First-principles data

Mg<sub>7</sub>Sn (Fm-3m, cubic) by r²SCAN → λ<sub>ep</sub> 0.396, electron mean free path at 300 K 12.62 nm
HfCu<sub>4</sub>Zn (F-43m, cubic) by GGA-PBEsol (remark: doubtful) → λ<sub>ep</sub> 0.107, electron mean free path at 300 K 22.69 nm
Lu4NO3 (Pm-3m), on the lattice of Sc4NO3 by GGA-PBEsol → λ<sub>ep</sub> 0.440, electron mean free path at 300 K 10.48 nm
ScPdSn (F-43m, cubic), with the lattice vectors of ScNiSn by GGA-PBEsol → λ<sub>ep</sub> 0.393, electron mean free path at 300 K 4.912 nm
GaP<sub>2</sub> (Pa-3, cubic) by r²SCAN → λ<sub>ep</sub> 0.479, electron mean free path at 300 K 6.782 nm
Y<sub>6</sub>Al<sub>2</sub>O (Fm-3m, cubic) by r²SCAN → λ<sub>ep</sub> 0.558, electron mean free path at 300 K 3.250 nm
hcp Mg (P6<sub>3</sub>/mmc, hexagonal), uniaxial strain ε = -3.6% along [11-20] by r²SCAN → λ<sub>ep</sub> 0.223, electron mean free path at 300 K 27.50 nm [lab value: unstrained Mg (P63/mmc): electron–phonon coupling constant = 0.28 (point-contact (transport-like) lambda, free-electron model, point-contact spectroscopy)]
TiIrSi<sub>2</sub> (Pmc2<sub>1</sub>, orthorhombic) by r²SCAN → λ<sub>ep</sub> 0.508, electron mean free path at 300 K 3.229 nm
W<sub>3</sub>Ti (Fm-3m, cubic), with the lattice vectors of W<sub>3</sub>Mo by GGA-PBEsol → λ<sub>ep</sub> 0.346, electron mean free path at 300 K 10.10 nm
TaMo<sub>3</sub>CN (Cm, monoclinic) by r²SCAN → λ<sub>ep</sub> 0.680, electron mean free path at 300 K 3.438 nm
CoNiB<sub>2</sub> (Amm2, orthorhombic), pressurized to 8 GPa by r²SCAN → λ<sub>ep</sub> 0.343, electron mean free path at 300 K 6.628 nm
Y<sub>2</sub>InGe (Amm2, orthorhombic) by r²SCAN → λ<sub>ep</sub> 0.359, electron mean free path at 300 K 5.433 nm
ZrTiSi2 (Pmc21) by r²SCAN → λ<sub>ep</sub> 0.141, electron mean free path at 300 K 14.63 nm
WMo (C2/m), on the lattice of TaMo by GGA-PBEsol → λ<sub>ep</sub> 0.362, electron mean free path at 300 K 12.94 nm
TiMo2Al (F-43m) by r²SCAN → λ<sub>ep</sub> 0.761, electron mean free path at 300 K 1.876 nm
cubic LaH<sub>2</sub>, (110) plane strained biaxially by +3% by r²SCAN → λ<sub>ep</sub> 0.283, electron mean free path at 300 K 7.180 nm
YIn (Pm-3m, cubic), with the lattice vectors of YAg by r²SCAN → λ<sub>ep</sub> 0.169, electron mean free path at 300 K 11.68 nm
HfNbC2 (Pmmn) by r²SCAN → λ<sub>ep</sub> 0.854, electron mean free path at 300 K 4.075 nm
TaNbCo6 (Fm-3m), +3% biaxial strain in the (110) plane by r²SCAN → λ<sub>ep</sub> 0.195, electron mean free path at 300 K 11.03 nm
WMoC<sub>2</sub> (Amm2, orthorhombic) by r²SCAN → λ<sub>ep</sub> 0.171, electron mean free path at 300 K 22.38 nm
WPt (Pmma), on the lattice of TaPt by GGA-PBEsol → λ<sub>ep</sub> 0.453, electron mean free path at 300 K 4.811 nm
V<sub>3</sub>WSi<sub>2</sub> (Fmm2, orthorhombic), with the lattice vectors of Ta<sub>3</sub>WSi<sub>2</sub> by r²SCAN (remark: doubtful) → λ<sub>ep</sub> 1.079, electron mean free path at 300 K 1.175 nm
NbMo<sub>3</sub>CN (Imm2, orthorhombic) by r²SCAN → λ<sub>ep</sub> 0.445, electron mean free path at 300 K 5.286 nm
BaZn<sub>2</sub>AlGe (Imm2, orthorhombic) by r²SCAN → λ<sub>ep</sub> 0.419, electron mean free path at 300 K 8.691 nm
VWCN (Amm2, orthorhombic) by r²SCAN (remark: doubtful) → λ<sub>ep</sub> 0.093, electron mean free path at 300 K 24.18 nm
ScCuIn (F-43m, cubic), with the lattice vectors of ScZnIn by r²SCAN → λ<sub>ep</sub> 0.594, electron mean free path at 300 K 3.326 nm
NbZr<sub>2</sub>TiN<sub>4</sub> (Pmm2, orthorhombic) by r²SCAN → λ<sub>ep</sub> 0.620, electron mean free path at 300 K 4.160 nm
HfZr<sub>3</sub> (Pmm2, orthorhombic) by r²SCAN → λ<sub>ep</sub> 0.481, electron mean free path at 300 K 4.211 nm
rock-salt TiN, [001]–[110] shear strain: +3.6% by GGA-PBEsol → λ<sub>ep</sub> 0.670, electron mean free path at 300 K 4.374 nm
VZn (P2<sub>1</sub>/m, monoclinic), with the lattice vectors of VCu by GGA-PBEsol → λ<sub>ep</sub> 0.560, electron mean free path at 300 K 3.389 nm
MoCu<sub>2</sub> (Fd-3m, cubic) by GGA-PBEsol → λ<sub>ep</sub> 0.390, electron mean free path at 300 K 3.912 nm
GeSi<sub>2</sub>C<sub>2</sub>Sn (P3m1, trigonal) by GGA-PBEsol (remark: doubtful: the k-mesh, or the interpolation on it, may be too coarse) → λ<sub>ep</sub> 0.321